Crystal; Space group; Method; m_e* [m_e]
HgI₃Mn; P1̄; r2SCAN+U+rVV10; 3.20